First-principles data

PET-OMat-S (machine-learned potential) run on FeB-type TiSi (001) surface, d_slab = 5.0 Å finished: γ_surf = 2.3 J/m²
RPBE run on Au₃Cu (111) surface in Pm-3m, d_slab = 9.2 Å (remark: doubtful: it includes the strain energy of another functional's geometry) finished: γ_surf = 0.5 J/m²
LDA run on Ta2O5 in Cmmm, (110) surface, 11.0 Å film finished: γ_surf = 0.8 J/m²
r2SCAN run on Ag₂GaSn (11-20) surface in P-6m2, d_slab = 8.1 Å (remark: doubtful: it includes the strain energy of another functional's geometry) finished: γ_surf = 0.4 J/m²
BLYP run on S-phase MgCuAl₂ (001) surface, d_slab = 3.5 Å (remark: doubtful: it includes the strain energy of another functional's geometry) finished: γ_surf = 1.1 J/m²
PET-MAD-S 1.6 (machine-learned potential) run on TiVSi₄ (110) surface in F222, d_slab = 6.1 Å finished: γ_surf = 2.7 J/m²
PBE run on AlBAs2 in R3m, (11-20) surface, 16.4 Å film (remark: doubtful: it includes the strain energy of another functional's geometry) finished: γ_surf = 0.4 J/m²
PET-MAD-S 1.6 (machine-learned potential) run on RhSi in P21/c, (010) surface, 6.9 Å film finished: γ_surf = 1.9 J/m²